Q: What does r²SCAN on r²SCAN+rVV10 geometries give for a surface O atom (bonded to 2 Hf, and to C of the adsorbate; 0.1 Å above the adsorbate-free surface's top heavy atom) beside intact adsorbed CoCp(CO)2 on clean ($\bar{1}$11)-oriented monoclinic HfO$_2$ surface (coverage 0.76 per nm²)?
A: The Bader charge of O (ground state) is -1.28 e and the Bader charge of O (with the core hole, counting its charge) is -0.77 e.